## Au5Cu(110) (space group No. 123), 6.1 Å slab
r2SCAN results
mean distance to the closest neighbouring atom: 2.757 angstrom
slab thickness d between the centres of the outermost atoms: 4.065 angstrom
minimum nearest-neighbour distance: 2.611 angstrom

## FeRh2In(110) (space group No. 225), 6.5 Å slab
r2SCAN results
mean distance to the closest neighbouring atom: 2.610 angstrom
slab thickness d between the centres of the outermost atoms: 4.995 angstrom
minimum nearest-neighbour distance: 2.573 angstrom

## VMoNbS6 (space group No. 8), isolated sheet, 2-layer
r2SCAN+D3(BJ) results
mean distance to the closest neighbouring atom: 2.374 angstrom
thickness between the outermost atoms: 9.166 angstrom
mean interlayer distance: 6.009 angstrom

## SrGa2Al(010) (space group No. 62), 10.4 Å slab
r2SCAN results
mean distance to the closest neighbouring atom: 2.716 angstrom
slab thickness d between the centres of the outermost atoms: 8.551 angstrom
minimum nearest-neighbour distance: 2.467 angstrom

## Ru2IrO6(10-11) (space group No. 164), 11.2 Å slab
r2SCAN results
mean distance to the closest neighbouring atom: 2.056 angstrom
slab thickness d between the centres of the outermost atoms: 10.10 angstrom
minimum nearest-neighbour distance: 2.031 angstrom

## Pt2Au3(10-11) (space group No. 166), 4.9 Å slab
r2SCAN results
mean distance to the closest neighbouring atom: 2.664 angstrom
slab thickness d between the centres of the outermost atoms: 3.234 angstrom
minimum nearest-neighbour distance: 2.634 angstrom

## Sc2N (space group I41/amd), (001) surface, 11.8 Å film
r2SCAN results
mean distance to the closest neighbouring atom: 2.209 angstrom
slab thickness d between the centres of the outermost atoms: 9.847 angstrom
minimum nearest-neighbour distance: 2.179 angstrom

## SrCd2 (space group Imma), (110) surface, 4.3 Å film
r2SCAN results
mean distance to the closest neighbouring atom: 3.054 angstrom
slab thickness d between the centres of the outermost atoms: 3.163 angstrom
minimum nearest-neighbour distance: 2.948 angstrom

## PdNiF6(10-10) (space group No. 148), 4.3 Å slab
r2SCAN results
mean distance to the closest neighbouring atom: 1.875 angstrom
slab thickness d between the centres of the outermost atoms: 4.426 angstrom
minimum nearest-neighbour distance: 1.755 angstrom

## Ti2Cu3Si(10-10) (space group No. 194), 8.4 Å slab
PBEsol results
mean distance to the closest neighbouring atom: 2.482 angstrom
slab thickness d between the centres of the outermost atoms: 7.040 angstrom
minimum nearest-neighbour distance: 2.334 angstrom

## GdLa2O3 (space group P-3m1), (10-10) surface, 9.2 Å film
PBEsol results
mean distance to the closest neighbouring atom: 2.359 angstrom
slab thickness d between the centres of the outermost atoms: 7.933 angstrom
minimum nearest-neighbour distance: 2.179 angstrom

## ScPdAg(001) (space group No. 63), 10.7 Å slab
r2SCAN results
mean distance to the closest neighbouring atom: 2.766 angstrom
slab thickness d between the centres of the outermost atoms: 8.774 angstrom
minimum nearest-neighbour distance: 2.709 angstrom

## LiBa2AlS4(001) (space group No. 11), 15.6 Å slab
HSE06 results
mean distance to the closest neighbouring atom: 2.463 angstrom
slab thickness d between the centres of the outermost atoms: 14.22 angstrom
minimum nearest-neighbour distance: 2.216 angstrom

## Ca4SnP(101) (space group No. 123), 8.2 Å slab
r2SCAN results
mean distance to the closest neighbouring atom: 3.020 angstrom
slab thickness d between the centres of the outermost atoms: 6.329 angstrom
minimum nearest-neighbour distance: 2.933 angstrom

## Rb2CdSnCl6(10-10) (space group No. 148), 8.7 Å slab
r2SCAN results
mean distance to the closest neighbouring atom: 2.660 angstrom
slab thickness d between the centres of the outermost atoms: 8.355 angstrom
minimum nearest-neighbour distance: 2.419 angstrom

## RbCo3O6(010) (space group No. 12), 16.8 Å slab
PBEsol results
mean distance to the closest neighbouring atom: 1.937 angstrom
slab thickness d between the centres of the outermost atoms: 15.27 angstrom
minimum nearest-neighbour distance: 1.728 angstrom

## Mg5La2Sc (space group I4/mmm), (100) surface, 7.5 Å film
r2SCAN results
mean distance to the closest neighbouring atom: 3.103 angstrom
minimum nearest-neighbour distance: 2.962 angstrom

## CaAg2Ga(10-10) (space group No. 166), 5.2 Å slab
r2SCAN results
mean distance to the closest neighbouring atom: 2.776 angstrom
slab thickness d between the centres of the outermost atoms: 3.588 angstrom
minimum nearest-neighbour distance: 2.604 angstrom

## BiSbSe2Te (space group No. 160), isolated sheet, 2-layer
r2SCAN+D3(BJ) results
mean distance to the closest neighbouring atom: 2.898 angstrom
thickness between the outermost atoms: 17.10 angstrom
mean interlayer distance: 9.906 angstrom

## AuCu2Zn (space group I4/mmm), (100) surface, 7.5 Å film
r2SCAN results
mean distance to the closest neighbouring atom: 2.601 angstrom
slab thickness d between the centres of the outermost atoms: 5.693 angstrom
minimum nearest-neighbour distance: 2.567 angstrom

## Li2UN2(11-20) (space group No. 164), 5.2 Å slab
PBEsol results
mean distance to the closest neighbouring atom: 1.991 angstrom
slab thickness d between the centres of the outermost atoms: 5.139 angstrom
minimum nearest-neighbour distance: 1.905 angstrom

## La3RuTe (space group C2/m), (010) surface, 8.6 Å film
r2SCAN results
mean distance to the closest neighbouring atom: 2.764 angstrom
slab thickness d between the centres of the outermost atoms: 6.945 angstrom
minimum nearest-neighbour distance: 2.373 angstrom

## ScTeSe4 (space group No. 12), isolated sheet, 2-layer
r2SCAN+D3(BJ) results
mean distance to the closest neighbouring atom: 2.701 angstrom
thickness between the outermost atoms: 9.204 angstrom
mean interlayer distance: 5.951 angstrom

## ScGeBiTe4 (space group R3m), sheet, 1 layer
rev-vdW-DF2 results
mean distance to the closest neighbouring atom: 2.963 angstrom
thickness between the outermost atoms: 10.72 angstrom
length of lattice vector a: 4.248 angstrom

## Mn2CoZn(110) (space group No. 216), 4.0 Å slab
PBEsol results
mean distance to the closest neighbouring atom: 2.482 angstrom
slab thickness d between the centres of the outermost atoms: 2.943 angstrom
minimum nearest-neighbour distance: 2.432 angstrom

## Co2Ag3Cu (space group P3m1), (11-20) surface, 6.7 Å film
PBEsol results
mean distance to the closest neighbouring atom: 2.475 angstrom
slab thickness d between the centres of the outermost atoms: 5.764 angstrom
minimum nearest-neighbour distance: 2.183 angstrom

## HoAgTe2(100) (space group No. 113), 3.5 Å slab
PBEsol results
mean distance to the closest neighbouring atom: 2.711 angstrom
slab thickness d between the centres of the outermost atoms: 2.901 angstrom
minimum nearest-neighbour distance: 2.596 angstrom

## sudovikovite (platinum(IV) selenide), isolated sheet, 1-layer
rev-vdW-DF2 results
mean distance to the closest neighbouring atom: 2.523 angstrom
thickness between the outermost atoms: 2.660 angstrom
length of lattice vector a: 3.714 angstrom

## La3AuGa2(110) (space group No. 123), 10.6 Å slab
r2SCAN results
mean distance to the closest neighbouring atom: 3.141 angstrom
slab thickness d between the centres of the outermost atoms: 8.034 angstrom
minimum nearest-neighbour distance: 3.068 angstrom

## Ta4W3Mo4(100) (space group No. 12), 14.3 Å slab
r2SCAN results
mean distance to the closest neighbouring atom: 2.689 angstrom
slab thickness d between the centres of the outermost atoms: 12.72 angstrom
minimum nearest-neighbour distance: 2.607 angstrom

## NbAu2 (space group Cmcm), (001) surface, 4.8 Å film
r2SCAN results
mean distance to the closest neighbouring atom: 2.733 angstrom
slab thickness d between the centres of the outermost atoms: 2.662 angstrom
minimum nearest-neighbour distance: 2.488 angstrom

## Hf2WSi2(101) (space group No. 127), 13.0 Å slab
r2SCAN results
mean distance to the closest neighbouring atom: 2.534 angstrom
slab thickness d between the centres of the outermost atoms: 12.32 angstrom
minimum nearest-neighbour distance: 2.373 angstrom